Relaxed structures from a DFT study of these cases:
- a 2-atom Ni cluster on monolayer 1T-PtSe2
- a single Ni adatom on monolayer 1T-PtSe2
- a 3-atom Ni cluster on monolayer 1T-PtSe2
- a 4-atom Ni cluster on monolayer 1T-PtSe2
- a 5-atom Ni cluster on monolayer 1T-PtSe2
- a 6-atom Ni cluster on monolayer 1T-PtSe2

They can include metastable forms and reference structures, such as a clean host or a free molecule. Learned potentials proposed many of the starting structures, and made any amorphous part.

A slab (Ni4Pt16Se32, net moment 2 μB), relaxed in rev-vdW-DF2:
52
Lattice="14.8747 0 0 7.4374 12.8819 0 0 0 21.3984" pbc="T T F"
Se 7.435 2.21 1.898
Se 5.63 5.335 1.899
Se 9.245 5.338 1.898
Se 3.692 2.132 2.013
Se 11.184 2.132 2.011
Se 13.031 5.373 2.043
Se 16.719 5.374 2.043
Se 7.438 8.62 2.012
Se 11.168 8.598 2.042
Se 18.581 8.598 2.043
Se 13.013 11.793 2.041
Se 16.737 11.792 2.042
Se 14.874 2.147 2.066
Se 14.876 8.588 2.137
Se 9.297 11.807 2.066
Se 20.454 11.809 2.065
Pt 7.438 0.057 3.285
Pt 5.585 3.225 3.275
Pt 9.289 3.225 3.269
Pt 3.768 6.413 3.287
Pt 7.437 6.432 3.27
Pt 11.107 6.412 3.287
Pt 0.001 0 3.393
Pt 3.724 0.005 3.375
Pt 11.152 0.005 3.374
Pt 1.866 3.222 3.375
Pt 13.008 3.222 3.376
Pt 14.875 6.428 3.424
Pt 5.581 9.655 3.375
Pt 9.294 9.654 3.377
Pt 13.005 9.668 3.422
Pt 16.745 9.668 3.424
Se 5.601 1.11 4.641
Se 9.275 1.113 4.639
Se 3.762 4.294 4.642
Se 7.439 4.294 4.589
Se 11.11 4.293 4.64
Se 5.601 7.477 4.641
Se 9.273 7.475 4.641
Se 1.87 1.079 4.708
Se 13.005 1.079 4.708
Se 14.875 4.285 4.737
Se 7.437 10.724 4.708
Se 11.15 10.739 4.737
Se 18.602 10.74 4.736
Se 12.892 7.445 4.815
Se 16.852 7.444 4.818
Se 14.872 10.874 4.815
Ni 14.868 7.197 6.029
Ni 13.661 9.285 6.028
Ni 16.073 9.283 6.025
Ni 14.869 8.591 7.846

A slab (Ni5Pt16Se32, net moment 4 μB), relaxed in r2SCAN+rVV10:
53
Lattice="14.7368 0 0 7.3684 12.7624 0 0 0 21.2" pbc="T T F"
Se 11.317 1.893 1.814
Se 9.174 5.361 1.884
Se 7.347 8.613 1.901
Se 9.201 11.695 1.915
Se 3.679 2.142 2.017
Se 7.342 2.113 1.967
Se 14.747 2.129 1.966
Se 5.476 5.347 2.027
Se 12.915 5.294 1.989
Se 11.081 8.521 1.959
Se 12.929 11.716 2.034
Se 20.265 11.695 1.95
Se 16.62 5.323 2.099
Se 14.757 8.502 2.051
Se 18.411 8.457 2.104
Se 16.588 11.693 2.076
Pt 9.322 3.133 2.973
Pt 7.374 6.465 3.241
Pt 12.917 3.139 3.298
Pt 5.529 3.206 3.309
Pt 11.034 6.386 3.26
Pt 9.217 9.592 3.256
Pt 12.896 9.572 3.337
Pt 20.265 9.586 3.34
Pt 7.378 12.75 3.257
Pt 11.028 12.753 3.303
Pt 7.364 0.032 3.393
Pt 1.832 3.167 3.37
Pt 14.731 6.366 3.365
Pt 16.58 9.564 3.405
Pt 18.486 12.701 3.354
Pt 3.696 6.375 3.465
Se 10.962 4.214 4.52
Se 1.819 1.022 4.63
Se 12.948 1.036 4.643
Se 12.858 7.429 4.64
Se 9.216 7.471 4.571
Se 7.389 10.646 4.601
Se 11.035 10.631 4.63
Se 9.288 1.154 4.681
Se 14.706 4.232 4.683
Se 7.179 4.516 4.718
Se 16.546 7.441 4.745
Se 14.723 10.642 4.702
Se 18.439 10.612 4.732
Se 5.427 1.074 4.756
Se 5.574 7.421 4.777
Se 3.55 4.237 4.919
Ni 8.894 3.315 5.505
Ni 7.348 1.621 5.928
Ni 5.256 3.062 5.925
Ni 5.696 5.351 6.192
Ni 7.164 3.691 7.091

A slab (Ni5Pt16Se32, net moment 2 μB), relaxed in r2SCAN+rVV10:
53
Lattice="14.7368 0 0 7.3684 12.7624 0 0 0 21.2" pbc="T T F"
Se 5.573 5.261 1.848
Se 16.317 5.203 1.887
Se 9.336 5.269 1.94
Se 7.452 8.52 1.891
Se 18.364 8.553 1.883
Se 20.27 11.808 1.943
Se 3.66 2.125 2.039
Se 7.372 2.103 2.014
Se 11.047 2.141 1.989
Se 14.734 2.166 2.002
Se 12.855 5.327 2.022
Se 11.057 8.514 2.09
Se 14.724 8.497 2.096
Se 9.216 11.695 2.056
Se 12.896 11.686 2.074
Se 16.602 11.683 2.072
Pt 18.369 6.336 3.014
Pt 20.278 9.601 3.124
Pt 7.405 6.351 3.178
Pt 11.077 0.04 3.344
Pt 14.725 0.036 3.337
Pt 5.541 3.198 3.307
Pt 9.223 3.184 3.319
Pt 12.878 3.2 3.321
Pt 3.682 0.006 3.383
Pt 16.536 3.194 3.356
Pt 14.665 6.349 3.372
Pt 11.053 6.373 3.389
Pt 9.2 9.569 3.377
Pt 12.896 9.573 3.421
Pt 16.609 9.551 3.404
Pt 14.751 12.758 3.373
Se 5.6 7.442 4.447
Se 3.708 4.336 4.603
Se 7.376 4.287 4.595
Se 1.834 1.072 4.702
Se 5.537 1.087 4.681
Se 9.221 1.075 4.686
Se 12.903 1.1 4.664
Se 11.043 4.237 4.674
Se 14.696 4.233 4.69
Se 16.676 7.311 4.654
Se 9.084 7.465 4.726
Se 7.348 10.649 4.697
Se 11.039 10.644 4.725
Se 14.764 10.637 4.73
Se 18.563 10.645 4.738
Se 12.876 7.446 4.753
Ni 3.921 6.467 5.633
Ni 5.614 9.531 5.746
Ni 17.962 8.766 5.844
Ni 7.093 7.663 6.07
Ni 4.977 7.817 7.204

A slab (Ni5Pt16Se32, net moment 4 μB), relaxed in r2SCAN+rVV10:
53
Lattice="14.7368 0 0 7.3684 12.7624 0 0 0 21.2" pbc="T T F"
Se 5.454 5.355 1.834
Se 3.5 2.019 1.885
Se 7.402 2.074 1.877
Se 9.289 5.317 1.852
Se 7.347 8.699 1.908
Se 11.165 2.061 2
Se 11.052 8.512 2.026
Se 9.166 11.731 1.957
Se 12.899 11.686 2.024
Se 14.738 2.148 2.058
Se 12.927 5.306 2.067
Se 16.589 5.309 2.087
Se 14.755 8.495 2.07
Se 18.432 8.497 2.094
Se 16.59 11.694 2.082
Se 20.246 11.679 2.06
Pt 7.368 6.427 3.043
Pt 5.484 3.179 3.054
Pt 9.235 3.182 3.194
Pt 7.361 0.011 3.347
Pt 14.73 0.001 3.343
Pt 11.044 6.38 3.328
Pt 9.195 9.614 3.314
Pt 11.012 12.743 3.308
Pt 1.842 3.157 3.376
Pt 12.917 3.176 3.401
Pt 3.719 6.359 3.378
Pt 14.751 6.374 3.408
Pt 5.542 9.592 3.393
Pt 12.893 9.568 3.364
Pt 16.589 9.567 3.405
Pt 18.443 12.75 3.406
Se 7.396 4.317 4.402
Se 5.503 1.125 4.607
Se 3.798 4.181 4.642
Se 9.123 7.409 4.616
Se 1.838 1.031 4.67
Se 12.914 1.051 4.72
Se 9.133 1.151 4.692
Se 10.971 4.285 4.681
Se 14.757 4.25 4.744
Se 5.62 7.395 4.678
Se 12.873 7.441 4.696
Se 16.608 7.431 4.734
Se 11.043 10.635 4.672
Se 14.727 10.646 4.7
Se 7.388 10.658 4.679
Se 18.421 10.627 4.755
Ni 5.887 3.201 5.694
Ni 7.367 6.215 5.729
Ni 9.064 4.506 6.037
Ni 8.034 2.469 6.409
Ni 7.086 4.406 7.287

A slab (Ni5Pt16Se32, net moment 4 μB), relaxed in r2SCAN+rVV10:
53
Lattice="14.7368 0 0 7.3684 12.7624 0 0 0 21.2" pbc="T T F"
Se 11.317 1.906 1.814
Se 9.19 5.364 1.879
Se 7.344 8.616 1.914
Se 9.205 11.696 1.93
Se 3.672 2.128 2.01
Se 7.332 2.123 1.97
Se 14.738 2.118 1.973
Se 12.915 5.295 2
Se 5.478 5.35 1.996
Se 11.084 8.527 1.971
Se 12.928 11.723 2.049
Se 20.275 11.656 1.976
Se 16.606 5.32 2.083
Se 14.75 8.503 2.054
Se 18.413 8.473 2.101
Se 16.578 11.696 2.075
Pt 9.313 3.15 2.987
Pt 7.378 6.454 3.224
Pt 12.915 3.139 3.305
Pt 5.512 3.215 3.298
Pt 11.037 6.389 3.267
Pt 9.216 9.59 3.268
Pt 7.377 12.742 3.275
Pt 18.488 12.702 3.338
Pt 11.028 12.755 3.318
Pt 7.363 0.041 3.399
Pt 1.827 3.162 3.356
Pt 3.691 6.374 3.436
Pt 14.731 6.367 3.37
Pt 5.529 9.576 3.367
Pt 12.898 9.578 3.35
Pt 16.575 9.568 3.401
Se 10.964 4.222 4.534
Se 1.816 1.028 4.637
Se 12.94 1.032 4.644
Se 9.296 1.181 4.646
Se 12.861 7.431 4.649
Se 9.21 7.463 4.574
Se 7.394 10.639 4.625
Se 11.033 10.632 4.643
Se 14.711 4.231 4.684
Se 7.188 4.504 4.692
Se 16.555 7.44 4.734
Se 14.728 10.649 4.709
Se 18.428 10.617 4.733
Se 5.422 1.089 4.781
Se 3.594 4.226 4.836
Se 5.573 7.384 4.757
Ni 8.904 3.341 5.539
Ni 7.364 1.622 5.911
Ni 5.293 3.094 5.934
Ni 5.85 5.363 6.263
Ni 7.203 3.623 7.181

A slab (Ni5Pt16Se32, net moment 1.5 μB), relaxed in r2SCAN+rVV10:
53
Lattice="14.7368 0 0 7.3684 12.7624 0 0 0 21.2" pbc="T T F"
Se 14.811 2.108 1.86
Se 10.989 2.161 1.881
Se 12.862 5.585 1.872
Se 16.456 11.628 1.922
Se 20.303 11.618 1.893
Se 3.719 2.137 2.028
Se 16.571 5.332 2.032
Se 14.704 8.493 1.995
Se 18.425 8.503 2.047
Se 11.017 8.566 2.003
Se 9.309 11.626 1.952
Se 12.876 11.704 1.991
Se 7.391 2.118 2.086
Se 5.544 5.316 2.083
Se 9.211 5.333 2.089
Se 7.373 8.501 2.094
Pt 12.913 3.284 3.018
Pt 18.387 12.722 3.096
Pt 7.412 12.743 3.202
Pt 1.845 3.172 3.312
Pt 14.71 6.411 3.345
Pt 12.876 9.585 3.315
Pt 16.541 9.564 3.331
Pt 14.706 12.719 3.35
Pt 11.064 12.758 3.333
Pt 5.541 3.184 3.397
Pt 9.251 3.178 3.409
Pt 7.372 6.38 3.427
Pt 18.414 6.379 3.378
Pt 11.048 6.468 3.352
Pt 9.22 9.581 3.396
Pt 20.259 9.577 3.371
Se 12.904 1.013 4.425
Se 1.816 1.044 4.613
Se 14.685 4.201 4.611
Se 9.295 0.917 4.719
Se 5.526 1.046 4.703
Se 3.663 4.241 4.69
Se 7.395 4.234 4.741
Se 11.22 4.25 4.655
Se 16.564 7.445 4.694
Se 5.507 7.45 4.726
Se 9.213 7.461 4.747
Se 12.893 7.492 4.675
Se 14.708 10.602 4.665
Se 18.394 10.636 4.684
Se 7.29 10.706 4.741
Se 11.067 10.652 4.682
Ni 12.927 2.947 5.613
Ni 18.539 12.698 5.716
Ni 10.592 2.388 5.813
Ni 20.94 12.411 6.008
Ni 12.304 1.354 7.172

A slab (Ni5Pt16Se32, net moment 3.5 μB), relaxed in r2SCAN+rVV10:
53
Lattice="14.7368 0 0 7.3684 12.7624 0 0 0 21.2" pbc="T T F"
Se 5.451 5.346 1.828
Se 3.486 2.021 1.871
Se 7.413 2.087 1.887
Se 9.298 5.312 1.865
Se 7.353 8.7 1.885
Se 11.164 2.058 2.022
Se 14.739 2.144 2.046
Se 11.055 8.511 2.02
Se 9.17 11.719 1.962
Se 12.895 11.688 2.012
Se 12.922 5.299 2.082
Se 16.587 5.31 2.087
Se 14.757 8.493 2.075
Se 18.425 8.496 2.087
Se 16.6 11.685 2.084
Se 20.229 11.707 2.057
Pt 5.463 3.163 3.049
Pt 7.37 6.437 3.025
Pt 9.242 3.188 3.222
Pt 7.364 0.01 3.334
Pt 14.727 0.004 3.339
Pt 11.046 6.383 3.337
Pt 9.194 9.607 3.309
Pt 11.009 12.748 3.303
Pt 1.837 3.159 3.376
Pt 12.92 3.17 3.413
Pt 3.723 6.357 3.375
Pt 14.75 6.371 3.413
Pt 5.543 9.593 3.371
Pt 12.892 9.571 3.36
Pt 16.589 9.561 3.414
Pt 18.436 12.749 3.426
Se 7.367 4.345 4.388
Se 5.504 1.112 4.609
Se 3.794 4.176 4.645
Se 9.126 7.421 4.611
Se 1.833 1.03 4.668
Se 12.919 1.049 4.73
Se 9.126 1.143 4.694
Se 10.998 4.303 4.723
Se 5.641 7.392 4.653
Se 12.876 7.449 4.701
Se 16.612 7.423 4.736
Se 11.041 10.638 4.667
Se 7.385 10.655 4.668
Se 14.722 10.652 4.696
Se 14.761 4.247 4.752
Se 18.431 10.615 4.753
Ni 5.85 3.202 5.675
Ni 7.413 6.199 5.72
Ni 9.031 4.366 5.97
Ni 7.952 2.384 6.422
Ni 7.072 4.349 7.26

A slab (Ni5Pt16Se32), relaxed in r2SCAN+rVV10:
53
Lattice="14.7368 0 0 7.3684 12.7624 0 0 0 21.2" pbc="T T F"
Se 14.766 8.535 0.099
Se 12.8 5.292 1.911
Se 16.68 5.29 1.905
Pt 14.748 6.909 1.871
Pt 13.373 9.249 1.92
Pt 16.129 9.252 1.948
Se 11.004 8.475 2.002
Se 18.489 8.468 1.981
Se 7.371 2.029 2.148
Se 3.695 2.094 2.101
Se 11.044 2.1 2.103
Se 14.735 2.124 2.121
Se 5.523 5.303 2.102
Se 9.224 5.304 2.108
Se 7.376 8.502 2.075
Se 9.197 11.71 2.134
Se 12.899 11.683 2.093
Se 16.573 11.688 2.087
Se 20.273 11.711 2.126
Pt 1.84 3.187 3.429
Pt 5.531 3.164 3.435
Pt 9.208 3.163 3.439
Pt 12.899 3.193 3.433
Pt 7.37 6.377 3.42
Pt 11.062 6.427 3.436
Pt 18.417 6.426 3.421
Pt 9.213 9.59 3.443
Pt 20.259 9.585 3.427
Pt 14.733 0.008 3.466
Pt 14.735 12.645 3.506
Pt 11.027 12.736 3.482
Pt 18.44 12.735 3.472
Ni 15.948 5.842 4.032
Ni 13.552 5.869 4.026
Ni 14.719 8.374 4.106
Ni 12.673 9.803 4.273
Ni 16.735 9.81 4.34
Se 7.368 4.243 4.75
Se 3.684 4.269 4.75
Se 5.532 7.457 4.741
Se 9.201 7.455 4.749
Se 5.524 1.033 4.781
Se 9.211 1.029 4.78
Se 1.845 1.091 4.778
Se 12.885 1.091 4.778
Se 11.051 4.267 4.756
Se 7.362 10.615 4.76
Se 14.742 4.088 4.981
Se 10.752 10.783 5.014
Se 18.701 10.765 4.985
Se 12.733 7.638 5.146
Se 16.712 7.638 5.14
Se 14.698 10.643 5.095

A slab (Ni5Pt16Se32, net moment 0.2 μB), relaxed in PBEsol:
53
Lattice="14.8016 0 0 7.4008 12.8186 0 0 0 21.2933" pbc="T T F"
Se 14.876 2.185 1.841
Se 20.348 11.661 1.841
Se 11.017 2.185 1.908
Se 9.44 11.641 1.921
Se 12.939 5.533 1.978
Se 12.93 11.747 2.049
Se 16.481 11.664 1.974
Se 3.714 2.128 2.114
Se 16.647 5.359 2.111
Se 7.416 8.536 2.116
Se 14.804 8.543 2.073
Se 18.485 8.54 2.111
Se 11.093 8.566 2.051
Se 7.401 2.122 2.156
Se 5.559 5.337 2.153
Se 9.265 5.35 2.159
Pt 7.444 12.794 3.005
Pt 18.464 12.78 3.05
Pt 12.966 3.257 3.051
Pt 12.942 9.62 3.342
Pt 5.548 3.197 3.441
Pt 9.278 3.189 3.437
Pt 16.629 3.189 3.352
Pt 7.407 6.415 3.444
Pt 14.783 6.444 3.388
Pt 18.495 6.413 3.422
Pt 11.114 6.477 3.396
Pt 9.281 9.619 3.375
Pt 16.613 9.613 3.385
Pt 20.355 9.641 3.352
Pt 11.113 12.79 3.374
Pt 14.75 12.773 3.392
Se 12.966 1.059 4.435
Se 1.729 1 4.589
Se 14.744 4.234 4.625
Se 18.506 10.749 4.623
Se 7.4 10.822 4.589
Se 9.354 0.934 4.672
Se 5.531 1.05 4.723
Se 11.268 4.25 4.677
Se 3.665 4.259 4.705
Se 7.418 4.261 4.736
Se 5.544 7.515 4.706
Se 9.257 7.505 4.726
Se 12.957 7.524 4.688
Se 16.642 7.484 4.715
Se 11.117 10.674 4.674
Se 14.765 10.655 4.685
Ni 14.621 0.106 5.624
Ni 13.023 3.112 5.646
Ni 18.616 12.8 5.646
Ni 10.714 2.358 5.769
Ni 12.84 1.129 6.762

A slab (Ni5Pt16Se32, net moment 0.5 μB), relaxed in rev-vdW-DF2:
53
Lattice="14.8747 0 0 7.4374 12.8819 0 0 0 21.3984" pbc="T T F"
Se 14.963 2.142 1.866
Se 11.07 2.201 1.884
Se 12.989 5.615 1.921
Se 16.577 11.721 1.936
Se 20.494 11.718 1.888
Se 11.13 8.629 2.044
Se 14.849 8.577 2.039
Se 9.403 11.726 1.982
Se 12.983 11.805 2.026
Se 7.455 2.136 2.123
Se 3.755 2.151 2.065
Se 5.598 5.367 2.124
Se 9.306 5.377 2.141
Se 16.727 5.382 2.072
Se 7.457 8.579 2.125
Se 18.589 8.578 2.075
Pt 13.031 3.318 3.044
Pt 18.543 12.835 3.073
Pt 7.482 12.861 3.199
Pt 1.86 3.201 3.348
Pt 5.591 3.214 3.437
Pt 18.587 6.44 3.418
Pt 11.159 6.521 3.403
Pt 14.851 6.473 3.387
Pt 9.313 9.671 3.434
Pt 12.997 9.672 3.358
Pt 16.692 9.655 3.368
Pt 20.449 9.669 3.387
Pt 14.836 12.836 3.383
Pt 11.165 12.874 3.376
Pt 9.335 3.202 3.453
Pt 7.446 6.44 3.467
Se 12.999 1.08 4.356
Se 1.811 1.045 4.647
Se 9.408 0.919 4.736
Se 5.575 1.056 4.745
Se 14.832 4.241 4.661
Se 3.694 4.279 4.73
Se 11.34 4.275 4.713
Se 16.723 7.518 4.737
Se 13.019 7.56 4.726
Se 14.845 10.707 4.705
Se 11.172 10.75 4.727
Se 18.585 10.76 4.688
Se 7.463 4.272 4.784
Se 5.562 7.53 4.759
Se 9.303 7.532 4.791
Se 7.351 10.818 4.768
Ni 13.099 2.977 5.671
Ni 18.825 12.839 5.706
Ni 10.731 2.389 5.843
Ni 21.332 12.683 5.924
Ni 12.517 1.338 7.203

A slab (Ni5Pt16Se32, net moment 1 μB), relaxed in PBEsol:
53
Lattice="14.8016 0 0 7.4008 12.8186 0 0 0 21.2933" pbc="T T F"
Se 3.499 2.022 1.93
Se 7.459 2.094 1.924
Se 9.34 5.323 1.93
Se 5.469 5.38 1.851
Se 7.399 8.76 1.929
Se 9.215 11.763 2.036
Se 11.211 2.076 2.068
Se 14.794 2.141 2.09
Se 12.978 5.324 2.117
Se 16.65 5.33 2.109
Se 14.815 8.54 2.112
Se 18.521 8.546 2.116
Se 11.095 8.568 2.073
Se 16.679 11.733 2.108
Se 20.342 11.742 2.097
Se 12.928 11.755 2.075
Pt 5.47 3.17 3.029
Pt 7.401 6.466 3.031
Pt 7.403 0.009 3.336
Pt 9.302 3.191 3.264
Pt 11.104 6.416 3.348
Pt 1.829 3.17 3.381
Pt 12.976 3.187 3.426
Pt 3.732 6.392 3.367
Pt 14.814 6.404 3.414
Pt 5.576 9.631 3.39
Pt 9.236 9.649 3.358
Pt 12.949 9.622 3.38
Pt 16.666 9.607 3.41
Pt 11.056 12.811 3.364
Pt 18.528 12.797 3.424
Pt 22.195 12.817 3.367
Se 7.341 4.252 4.4
Se 5.563 1.192 4.609
Se 3.757 4.221 4.616
Se 5.678 7.407 4.61
Se 9.16 7.425 4.586
Se 1.831 1.048 4.675
Se 9.171 1.107 4.673
Se 12.97 1.051 4.711
Se 14.82 4.274 4.728
Se 11.092 4.357 4.728
Se 12.943 7.488 4.682
Se 16.683 7.463 4.702
Se 7.413 10.7 4.679
Se 11.097 10.683 4.68
Se 14.796 10.703 4.672
Se 18.515 10.658 4.727
Ni 5.621 3.342 5.643
Ni 7.462 6.166 5.625
Ni 9.113 4.321 5.827
Ni 7.79 2.428 5.942
Ni 7.143 4.373 7.084

A slab (Ni5Pt16Se32, net moment 1.4 μB), relaxed in rev-vdW-DF2:
53
Lattice="14.8747 0 0 7.4374 12.8819 0 0 0 21.3984" pbc="T T F"
Se 5.499 5.41 1.843
Se 3.519 2.033 1.901
Se 7.489 2.096 1.9
Se 9.387 5.372 1.89
Se 7.428 8.79 1.921
Se 9.253 11.822 2.003
Se 13.001 11.798 2.048
Se 11.265 2.077 2.058
Se 14.861 2.156 2.077
Se 13.048 5.345 2.105
Se 16.742 5.352 2.109
Se 11.155 8.607 2.053
Se 14.895 8.579 2.11
Se 18.605 8.587 2.118
Se 16.763 11.792 2.116
Se 20.432 11.805 2.083
Pt 5.498 3.181 3.051
Pt 7.44 6.508 3.055
Pt 9.338 3.214 3.248
Pt 7.432 0.009 3.358
Pt 14.863 0 3.379
Pt 1.847 3.181 3.398
Pt 13.039 3.199 3.447
Pt 3.756 6.417 3.4
Pt 11.158 6.447 3.357
Pt 14.891 6.43 3.438
Pt 5.599 9.684 3.412
Pt 9.28 9.699 3.361
Pt 13.013 9.664 3.399
Pt 16.748 9.652 3.447
Pt 11.108 12.867 3.352
Pt 18.614 12.863 3.459
Se 7.402 4.344 4.375
Se 5.565 1.153 4.641
Se 9.226 7.479 4.646
Se 1.845 1.043 4.713
Se 9.191 1.159 4.722
Se 3.818 4.216 4.676
Se 5.7 7.453 4.681
Se 13.002 7.517 4.733
Se 11.147 10.739 4.716
Se 7.452 10.755 4.718
Se 14.863 10.756 4.732
Se 13.037 1.056 4.769
Se 14.901 4.287 4.78
Se 11.123 4.368 4.763
Se 16.769 7.489 4.765
Se 18.607 10.715 4.791
Ni 5.824 3.279 5.676
Ni 7.511 6.209 5.727
Ni 9.11 4.298 5.916
Ni 7.981 2.322 6.303
Ni 7.192 4.382 7.232

A slab (Ni6Pt16Se32, net moment 4 μB), relaxed in r2SCAN+rVV10:
54
Lattice="14.7368 0 0 7.3684 12.7624 0 0 0 21.2" pbc="T T F"
Se 11.049 8.42 1.79
Se 14.988 8.373 1.831
Se 7.26 8.454 1.905
Se 18.483 8.468 1.941
Se 3.702 2.182 2.017
Se 9.19 5.3 2.038
Se 12.909 5.321 2.023
Se 5.542 5.4 1.958
Se 16.573 5.356 1.978
Se 20.268 11.703 2.048
Se 9.193 11.8 1.958
Se 12.878 11.79 1.993
Se 7.371 2.097 2.104
Se 11.035 2.13 2.059
Se 14.733 2.116 2.057
Se 16.537 11.715 2.076
Pt 12.974 9.485 2.976
Pt 9.202 9.547 3.074
Pt 5.543 3.241 3.337
Pt 16.597 3.232 3.326
Pt 3.695 6.386 3.306
Pt 7.348 6.4 3.339
Pt 11.044 6.393 3.308
Pt 14.78 6.386 3.332
Pt 16.665 9.529 3.281
Pt 5.532 9.554 3.331
Pt 11.042 0.001 3.38
Pt 14.727 0.012 3.394
Pt 3.643 0.066 3.355
Pt 9.208 3.192 3.405
Pt 12.897 3.202 3.36
Pt 14.694 12.75 3.454
Se 11.058 10.521 4.43
Se 12.89 7.43 4.637
Se 16.623 7.439 4.648
Se 9.231 7.54 4.633
Se 14.643 10.44 4.643
Se 9.202 1.05 4.736
Se 12.873 1.074 4.707
Se 3.693 4.288 4.651
Se 7.359 4.285 4.697
Se 11.065 4.286 4.691
Se 14.743 4.271 4.686
Se 5.514 7.446 4.659
Se 7.478 10.573 4.69
Se 18.436 10.62 4.68
Se 5.378 1.108 4.849
Se 1.67 1.167 4.856
Ni 12.698 9.514 5.634
Ni 9.862 12.025 5.707
Ni 9.48 9.641 5.78
Ni 13.303 11.875 5.834
Ni 4.19 0.326 6.759
Ni 11.369 10.822 7.064

A slab (Ni6Pt16Se32, net moment 2 μB), relaxed in r2SCAN+rVV10:
54
Lattice="14.7368 0 0 7.3684 12.7624 0 0 0 21.2" pbc="T T F"
Se 16.818 11.594 1.811
Se 3.715 2.121 1.92
Se 9.127 11.661 1.921
Se 12.861 11.674 1.903
Se 20.333 11.66 1.921
Se 11.124 2.117 2.01
Se 14.691 2.095 1.976
Se 7.398 2.183 2.01
Se 5.526 5.329 2.039
Se 16.589 5.36 1.996
Se 7.371 8.51 1.962
Se 11.056 8.462 2.009
Se 14.741 8.49 2.026
Se 18.426 8.555 1.955
Se 9.186 5.278 2.123
Se 12.912 5.299 2.09
Pt 14.824 12.699 3.036
Pt 1.858 3.174 3.198
Pt 11.028 12.728 3.225
Pt 5.526 3.189 3.318
Pt 18.421 6.447 3.33
Pt 5.54 9.577 3.287
Pt 9.203 9.559 3.291
Pt 12.883 9.574 3.308
Pt 16.61 9.592 3.302
Pt 18.502 12.726 3.267
Pt 22.087 12.747 3.323
Pt 9.208 3.148 3.434
Pt 12.912 3.163 3.397
Pt 7.351 6.423 3.363
Pt 11.055 6.365 3.393
Pt 14.765 6.392 3.385
Se 7.376 10.622 4.63
Se 11.036 10.641 4.599
Se 18.451 10.638 4.619
Se 14.726 10.709 4.592
Se 9.166 0.909 4.652
Se 12.9 1.026 4.682
Se 1.865 1.083 4.708
Se 5.277 1.08 4.695
Se 11.06 4.224 4.724
Se 14.815 4.21 4.719
Se 5.505 7.504 4.667
Se 9.206 7.467 4.68
Se 12.907 7.466 4.69
Se 16.592 7.5 4.68
Se 3.603 4.405 4.806
Se 7.134 4.441 4.955
Ni 7.115 0.17 5.59
Ni 7.785 2.462 5.675
Ni 2.006 3.134 5.795
Ni 5.312 3.457 5.941
Ni 3.842 1.67 6.328
Ni 6.074 1.593 7.152

A slab (Ni6Pt16Se32, net moment 4 μB), relaxed in r2SCAN+rVV10:
54
Lattice="14.7368 0 0 7.3684 12.7624 0 0 0 21.2" pbc="T T F"
Se 16.846 11.473 1.748
Se 7.309 2.172 1.932
Se 5.524 5.353 1.946
Se 7.359 8.478 1.915
Se 18.463 8.469 1.924
Se 20.287 11.681 1.935
Se 11.04 2.111 1.957
Se 14.737 2.134 2.023
Se 9.235 5.328 1.973
Se 12.899 5.327 2.019
Se 16.587 5.313 2.046
Se 14.741 8.507 2.025
Se 3.65 2.103 2.121
Se 11.081 8.537 2.061
Se 9.261 11.725 2.084
Se 12.8 11.731 2.082
Pt 14.863 12.705 2.966
Pt 18.435 12.705 3.247
Pt 5.524 3.241 3.328
Pt 9.187 3.196 3.273
Pt 12.868 3.182 3.319
Pt 3.71 6.383 3.329
Pt 7.381 6.388 3.279
Pt 11.055 6.383 3.342
Pt 16.666 9.501 3.279
Pt 5.549 9.551 3.251
Pt 9.199 9.564 3.34
Pt 22.073 12.742 3.329
Pt 16.542 3.206 3.402
Pt 14.734 6.385 3.362
Pt 12.893 9.594 3.406
Pt 3.653 0.027 3.523
Se 9.16 1.018 4.523
Se 12.84 1.045 4.634
Se 11.025 4.236 4.634
Se 7.383 4.278 4.62
Se 9.194 7.438 4.644
Se 5.555 7.452 4.614
Se 7.339 10.609 4.632
Se 18.472 10.607 4.598
Se 14.902 10.727 4.578
Se 14.68 4.265 4.683
Se 12.897 7.443 4.694
Se 16.605 7.428 4.68
Se 1.626 1.14 4.791
Se 3.653 4.243 4.787
Se 10.998 10.626 4.839
Se 5.417 1.311 4.91
Ni 7.179 0.05 5.525
Ni 13.082 10.981 5.94
Ni 3.286 0.675 6.221
Ni 4.451 2.675 6.368
Ni 11.067 11.352 7.027
Ni 5.326 0.33 7.053

A slab (Ni6Pt16Se32, net moment 4 μB), relaxed in r2SCAN+rVV10:
54
Lattice="14.7368 0 0 7.3684 12.7624 0 0 0 21.2" pbc="T T F"
Se 15.03 8.343 1.754
Se 5.552 5.331 1.918
Se 18.513 8.459 1.886
Se 7.373 2.114 1.999
Se 11.062 2.143 2.002
Se 9.234 5.313 1.985
Se 12.903 5.346 2.014
Se 16.585 5.306 1.976
Se 7.396 8.514 1.961
Se 10.974 8.547 2
Se 16.584 11.681 1.958
Se 20.281 11.714 1.993
Se 3.673 2.066 2.075
Se 14.745 2.131 2.054
Se 9.215 11.719 2.149
Se 12.799 11.74 2.061
Pt 13.007 9.489 2.998
Pt 16.7 9.51 3.208
Pt 7.358 0 3.336
Pt 5.542 3.216 3.305
Pt 9.217 3.196 3.323
Pt 12.893 3.214 3.347
Pt 3.722 6.368 3.256
Pt 7.379 6.384 3.277
Pt 11.037 6.41 3.322
Pt 14.779 6.395 3.309
Pt 5.543 9.565 3.278
Pt 18.416 12.761 3.303
Pt 14.699 0.005 3.397
Pt 16.591 3.214 3.362
Pt 9.171 9.571 3.413
Pt 3.633 0.008 3.519
Se 14.757 10.425 4.536
Se 9.213 1.051 4.638
Se 3.716 4.28 4.64
Se 7.371 4.276 4.623
Se 5.54 7.44 4.597
Se 16.65 7.432 4.598
Se 12.898 7.542 4.586
Se 18.442 10.624 4.61
Se 5.523 1.116 4.733
Se 12.839 1.082 4.672
Se 11.047 4.276 4.655
Se 14.732 4.292 4.681
Se 9.188 7.418 4.661
Se 7.29 10.634 4.712
Se 1.666 1.156 4.84
Se 10.676 10.723 5.11
Ni 12.713 9.861 5.484
Ni 13.757 12.005 5.789
Ni 10.339 12.697 6.26
Ni 4.994 0.886 6.954
Ni 11.987 11.366 7.189
Ni 3.508 0.133 8.456
